Simulation summary

crystal  symmetry  system  method  remark  result
single Au adatom on Ge(100)-(2×1):H (1 H per Ge dimer atom)  -  -  r2SCAN+rVV10  this method missed its lab check on barriers; the search for paths was incomplete; the adatom is metastable, as it's lower once it enters or rearranges the surface; it may sink or react before it hops; it has partly or wholly broken a bond of the surface  lowest-barrier direction's hop activation energy 0.773 eV; ΔE_hop, second easiest direction 0.816 eV
Si2N2O (disilicon dinitride oxide)  Cmc2_1  Sc atom occupying a Si lattice site (Sc_Si), charge +1, spin 1, about C1 symmetry, nucleus: Sc with 1 O at 1.85 Å and 4 N at 1.97 to 2.87 Å, part of the defect, 2.17 Å from the atom with the most spin  HSE  transition-metal guests' couplings missed their lab check  smallest-magnitude principal value of the ⁴⁵Sc hyperfine tensor -14.0 MHz; intermediate-magnitude principal value of the ⁴⁵Sc hyperfine tensor -17.1 MHz; largest-magnitude principal ⁴⁵Sc HFCC -17.5 MHz; core contribution to the ⁴⁵Sc Fermi contact term 1.17 MHz
Ru(CH3CH(CH2)CH3)Cl3 adsorbed on a (110)-oriented RuAl substrate with a mixed Al/Ru terminating layer  -  -  rev-vdW-DF2  -  Bader charge on the adsorbate (net) -1.42 e; work function change upon adsorption at one adsorbate per 1.01 nm² -0.11 eV; highest harmonic vibrational frequency of the adsorbate 3014 cm^-1
S-covered Al(100) at a coverage of 9.4 S atoms/nm², starting from the clean surface  -  1.27 nm² cell  r2SCAN+rVV10  a rebuilt layer, which a real surface needn't reach  broken backbonds per supercell 26
4H-carborundum  -  Ca atom occupying a Si lattice site (Ca_Si), 4H polytype, charge +1, spin 3/2, on the quasi-cubic site of Si, about Cs symmetry, nucleus: Ca with 5 C at 2.24 to 2.98 Å, part of the defect, 2.25 Å from the atom with the most spin  HSE  a state with opposed spins is lower; the ground state is unsure; the isotropic part lacks core polarization  smallest principal ⁴³Ca hyperfine interaction constant by absolute value 4.97 MHz; ⁴³Ca principal hyperfine constant A_2 (middle in magnitude) 5.28 MHz; largest-magnitude principal value of the ⁴³Ca hyperfine tensor 6.73 MHz
RhAl (rhodium aluminide)  Pm-3m  vacancy-mediated migration of Sn, starting from Sn on Rh's site and a vacancy of Rh, whose lowest pair has Sn moved to Al's site, rich limits set by the pure elements or spontaneous vacancies, ignoring other compounds  r²SCAN  this method missed its lab check; may not be converged with the cell's size; an upper bound; diffusion in real samples may be far faster  activation energy for diffusion including vacancy formation in the rhodium-rich limit 4.89 eV; activation energy for diffusion including vacancy formation in the aluminum-rich limit 3.11 eV
CH2OH adsorbed on the (211) face of iridium with an existing adlayer of 1.6 acac/nm²  -  1.82 nm² cell, acac: acetylacetonate  rev-vdW-DF2  the layer has a lower arrangement that the search missed; the search may have missed a lower arrangement of the layer  Bader charge on the adsorbate (net) -0.08 e; ΔWF on adsorption -0.11 eV; highest harmonic vibrational frequency of the adsorbate 3383 cm^-1
diamond (111) (H-terminated apart from the reacting site)  -  reaction PH3(g) → PH2* + H* (dissociative adsorption) at two neighbouring top atoms (bare C and bare C), 0.88 nm² cell  HSE06-D3(BJ)//r2SCAN+rVV10  r2SCAN+rVV10 missed its lab check on barriers; a spin crossing wasn't calculated; a structure isn't fully relaxed; its electronic state is in doubt  energy of the transition state above the separated reactants -0.26 eV
(La, W) co-doped monoclinic ZrO2 (P21/c) with 12.5% La and 6.25% W on the cation sites  -  stress-free, one quasi-random Zr26La4W2O64 cell  r2SCAN+rVV10  the monoclinic phase is strongly distorted  mean Born effective charge on La atoms 4.31 e; mean Born effective charge on Zr atoms 5.38 e; mean Born effective charge on W atoms 7.19 e; mean Born effective charge on O atoms -2.68 e
amorphous ternary oxide containing gallium and zinc in a mole ratio of 5 to 1  -  O atom (neighbours Ga at 1.87 Å (which has 4 O), Ga at 1.95 Å (5 O), Ga at 1.98 Å (4 O); 2.55 Å from the defect) at an O vacancy holding one H (charge -1; as H on metal; the missing O was bonded to 3 Ga; nearest metals Ga at 1.6 Å, Ga at 1.7 Å, Ga at 2.2 Å, Ga at 3.2 Å and Ga at 3.3 Å)  LAK on r2SCAN geometries  such values missed their lab check; a learned potential made the glass; metals trap two of the electrons  ¹⁷O quadrupole coupling C_Q (eQV_zz/h) 5.36 MHz; EFG asymmetry parameter η 0.71
amorphous ternary oxide containing gallium and zinc in a mole ratio of 2 to 1  -  Zn atom (bonded to 4 O at 1.91 to 2.13 Å), defect-free, quenched sample 6  r²SCAN  such values missed their lab check; a learned potential made the glass; the sign means little, as η is near 1  ⁶⁷Zn quadrupolar coupling constant C_Q 33.2 MHz; EFG asymmetry parameter η 0.97
fluorinated monoclinic HfO2(-111) with 18.3 × 10¹⁴ F atoms/cm²  -  one impact of a neutral 50 eV Ne atom, incident along the normal, on a line that passes 1.14 Å from F 1.0 Å above the top and 1.30 Å from Hf 0.5 Å below the top, slab at 0 K  PBEsol on r2SCAN geometries  not checked against measurements; one trajectory, not a mean  lasting energy change of the relaxed slab holding the Ne and whatever left it, at rest, relative to the untouched slab and the free projectile 1.31 eV
HfZrO4  Pc  Al on Zr's site next to Sc on Hf's site, polar orthorhombic phase, Hf and Zr in alternate (001) planes, charge -1, spin 1/2, about C1 symmetry, nucleus: Zr with 7 O at 2.03 to 2.31 Å, 4.72 Å from the atom with the most spin  HSE  this charge is never the stable one; the isotropic part is numerically unsure by about 3 MHz; the isotropic part lacks core polarization  isotropic component of the ⁹¹Zr hyperfine tensor -2.61 MHz
amorphous In2O3  -  O atom (bonded to 4 In at 2.05 to 2.36 Å), defect-free, quenched sample 5  HSE06 on r2SCAN geometries  such values missed their lab check; a learned potential made the glass  ¹⁷O quadrupole coupling C_Q (eQV_zz/h) 2.79 MHz
clean β-Si3N4(10-10) surface  -  surface Si atom (bonded to 3 N, and to Cl of the adsorbate; 0.4 Å above the adsorbate-free surface's top heavy atom; one of 2 alike) beside intact adsorbed HfCl4, coverage 0.76 per nm²  r2SCAN on r2SCAN+rVV10 geometries  partly dissociated, with a bond stretched by over 18%; at best metastable, as a reacted form is lower  ground-state Bader charge of Si 3.04 e; Bader charge on core-ionised Si, counting the hole's positive charge 2.86 e
Mo solute at the Σ9 (114)[1-10] STGB in bcc W  -  substituting for W, 4.69 solute atoms per nm²  r²SCAN  -  shortest Mo–W interatomic distance 2.65 Å; Q_Bader of solute Mo 0.42 e; grain boundary expansion relative to the clean boundary, measured along the boundary normal 0.01 Å
reaction intermediate for the protolytic cleavage MoO(NH2)3Cl + NH3 → MoO(NH2)4 + HCl (gas phase)  -  singlet, whose only reacting bonds are the old H-N and the new Mo-N, off the path  ωB97X-D3(BJ)  -  interatomic distance R(Mo-Cl) for the bond cleaved during the reaction 3.81 Å; Mayer bond order (MBO) of the Mo–Cl bond cleaved during the reaction 0.07; interatomic distance R(H-N) for the bond cleaved during the reaction 1.05 Å; Mayer bond order (MBO) of the H–N bond cleaved during the reaction 0.87; r_Mo–N (bond formed during the reaction) 2.37 Å; Mayer bond order of the Mo–N bond formed in the reaction 0.44
vitreous TiSi2O6  -  one Ne atom, at one cell's bottleneck, in a ring of 3 Ti, 4 Si and 7 O atoms, centred 2.22 Å from the nearest atom of the undisturbed glass, closest contact Ne to O 2.40 Å  r2SCAN+rVV10  not checked against measurements; a learned potential made the glass; counted from a lower form of the glass  diffusion energy barrier ΔE_diff (top of the easiest pathway through the glass, with the lowest-energy site as zero) 0.54 eV
an extra Cl atom in amorphous W64B20N16  -  mean over cells, most stable site half filled in equilibrium with ideal Cl2 gas  r²SCAN  not checked against measurements; a most stable site has a host atom moved to another place, and a lower one may have been missed; a learned potential made the glass  base-10 logarithm of the gas pressure in bar at 25 °C 38.6; base-10 logarithm of the gas pressure in bar at 100 °C 32.8; base-10 logarithm of the gas pressure in bar at 400 °C 22.3
amorphous indium gallium zinc oxide (In:Ga:Zn = 1:1:4 in atomic ratio) with interstitial fluorine  -  at a site where it rests at charge -1 as a fluoride ion, with F bonded to Zn at 2.12 Å, In at 2.20 Å, In at 2.45 Å, Fermi level at the conduction band minimum, against ½F2  DD-PBE0  a learned potential made the glass; not checked against measurements; one site in one model  energy of formation for charge state -1 -4.00 eV
GaN (gallium mononitride)  -  pair made of a P atom occupying a N lattice site and a Mn atom occupying a Ga lattice site (P_N–Mn_Ga), charge +1, spin 3/2, about Cs symmetry, nucleus: Ga with 4 N at 1.92 to 1.98 Å, 2.89 Å from the atom with the most spin, mean of 2 alike  DD-PBE0 on HSE06 geometries  the sign means little, as η is near 1  e²qQ/h for ⁶⁹Ga 15.3 MHz
TaN (tantalum(III) nitride)  P-62m  Rh atom occupying a N lattice site (Rh_N), rich limits set by the pure elements or spontaneous vacancies, ignoring other compounds  PBEsol on r2SCAN geometries  not checked against measurements; may not be converged with the cell's size  Rh impurity formation energy in the Ta-rich limit, referenced to bulk Rh 4.89 eV; Rh impurity formation energy in the N-rich limit, referenced to bulk Rh 7.58 eV
TiO2  P42/mnm  rutile-type structure, in tension along [100], other stresses relaxed  r²SCAN  past the first instability in r2SCAN  σ_true at 2.5% tensile strain 3.94 GPa; σ_true at 5% tensile strain 8.25 GPa; σ_true at 7.5% tensile strain 12.7 GPa; σ_true at 10% tensile strain 17.0 GPa; σ_true at 12.5% tensile strain 21.1 GPa; σ_true at 15% tensile strain 24.5 GPa
SiH2Cl2* → SiH2Cl* + Cl* on Co/Si-terminated CoSi2(110)  -  -  r2SCAN+rVV10//rev-vdW-DF2  not checked against measurements  reaction energy with each species adsorbed separately -1.22 eV